crystal  symmetry  system  functional  remark  result
transition state of the gas-phase silylation Ru(EtCp)(dmpd) + SiH4 → Ru(EtCp)(SiH3) + Hdmpd  -  singlet path; Hdmpd: 2,4-dimethyl-1,3-pentadiene, dmpd: 2,4-dimethylpentadienyl  ωB97X-D3(BJ)  -  r(H–C) for the bond being formed 1.56 Å; MBO of the forming H–C bond 0.35
Cu on Mo's site in free-standing monolayer 2H-MoTe2  -  -  r²SCAN+rVV10 with spin–orbit coupling  its spin or shape changed in this method; such values missed their lab check  acceptor ionization energy (−/0) 0.63 eV; acceptor level (−/0) below E_c 0.40 eV; ε(0/-1) − E_vac -4.31 eV; double acceptor level (2−/−) above E_v 1.26 eV; double acceptor level (2−/−) below E_c -0.22 eV; ε(-1/-2) − E_vac -3.69 eV
R-type (AbA BcB) heterobilayer of WSSe atop MoSe2 (Se-W-S with Se at the interface)  -  stacking sequence read from the bottom up, capital letters denote anions, lattice-matched by strain  rev-vdW-DF2 with spin-orbit coupling  not checked against measurements  computed energy band gap 1.0 eV
monoclinic HfO2  P21/c  Cr on Hf's site, charge -1, spin 3/2, about C1 symmetry, nucleus: Cr with 6 O at 1.92 to 2.23 Å, part of the defect and with the most spin  HSE06 hybrid DFT  transition-metal guests' couplings missed their lab check; the orbital term is left out, and may be large  isotropic ⁵³Cr hyperfine coupling constant 31.8 MHz; axial part (A∥ − A_iso)/2 of the ⁵³Cr hyperfine tensor -1.20 MHz